Simulation summary

| crystal | symmetry | system | method | remark | binding energy of the complex (positive if association is favoured) [eV] |
|---|---|---|---|---|---|
| Ir (iridium) | Fm-3m | interstitial-substitutional C-O pair, with O replacing Ir and displaced from the ideal lattice site,, 108-atom host supercell, solutes separated by 4.39 Å, no host atom adjacent to both, 6 iridium atoms around C and 3 around O | DFT-r2SCAN | not checked against measurements; may include binding to the vacancy beside O; the interaction reaches far, so further shells and periodic images may matter | 0.392 |